DFT results

In0.8125Ga0.1875As0.6875P0.3125/InxAl1−xAs (x = 0.0625) heterojunction on InP(001) / HSE06+SOC / electron barrier from the first layer into the second: 0.646 eV / hole barrier from the first layer into the second: 0.285 eV / computed first layer's gap: 0.728 eV / computed second layer's gap: 1.66 eV
β-(AlxGa1−x)2O3 (x = 0.25)/β-Al1.25In0.25Ga0.5O3 heterojunction on β-Al0.5Ga1.5O3(−201) / a dielectric-dependent hybrid+SOC / electron barrier from the first layer into the second: 0.416 eV / computed first layer's gap: 5.55 eV / computed second layer's gap: 6.02 eV
Al0.0625Ga0.9375As0.5625Sb0.4375/AlAs heterojunction on GaAs(001) / HSE06+SOC / electron barrier from the first layer into the second: -0.125 eV / hole barrier from the first layer into the second: 1.17 eV / computed first layer's gap: 0.927 eV / computed second layer's gap: 1.97 eV
InxGa1−xSb (x = 0.25)/AlSb heterojunction on GaSb(001) / HSE06+SOC / electron barrier from the first layer into the second: 0.540 eV / hole barrier from the first layer into the second: 0.516 eV / computed first layer's gap: 0.400 eV / computed second layer's gap: 1.46 eV
InAs1−xPx (x = 0.25)/InxAl1−xAs (x = 0.375) heterojunction on InAs0.625P0.375(001) / HSE06+SOC / electron barrier from the first layer into the second: 0.698 eV / hole barrier from the first layer into the second: 0.0978 eV / computed first layer's gap: 0.547 eV / computed second layer's gap: 1.34 eV
Ge/Si1−xGex (x = 0.3125) heterojunction on Si0.375Ge0.625(001) / HSE06+SOC / electron barrier from the first layer into the second: -0.450 eV / hole barrier from the first layer into the second: 0.570 eV / computed first layer's gap: 0.695 eV / computed second layer's gap: 0.814 eV
BaSnO3/PbTiO3 on PrScO3(001) / a dielectric-dependent hybrid+SOC (remark: this method failed a lab check: barrier for electrons) / electron barrier from the first layer into the second: 0.402 eV
AlxGa1−xAs (x = 0.0625)/InxAl1−xP (x = 0.125) heterojunction on GaAs(001) / HSE06+SOC / electron barrier from the first layer into the second: -0.240 eV / hole barrier from the first layer into the second: 0.815 eV / computed first layer's gap: 1.37 eV / computed second layer's gap: 1.95 eV
In0.25Ga0.75As0.125Sb0.875/In0.25Al0.75As0.3125Sb0.6875 heterojunction on GaSb(001) / HSE06+SOC / electron barrier from the first layer into the second: 0.602 eV / hole barrier from the first layer into the second: 0.455 eV / computed first layer's gap: 0.361 eV / computed second layer's gap: 1.42 eV
HgxZn1−xTe (x = 0.6875)/Hg0.375Cd0.1875Mg0.4375Te heterojunction on CdTe(001) / HSE06+SOC / electron barrier from the first layer into the second: 0.580 eV / hole barrier from the first layer into the second: 0.452 eV / computed first layer's gap: 0.176 eV / computed second layer's gap: 1.21 eV
InAs/Al0.625Ga0.375As0.4375Sb0.5625 heterojunction on InP(110) / HSE06+SOC / electron barrier from the first layer into the second: 1.06 eV / computed first layer's gap: 0.375 eV / computed second layer's gap: 1.42 eV
MgS1−xTex (x = 0.9375)/CdTe heterojunction on CdTe(001) / HSE06+SOC / electron barrier from the first layer into the second: -0.903 eV / hole barrier from the first layer into the second: -0.644 eV / computed first layer's gap: 2.81 eV / computed second layer's gap: 1.27 eV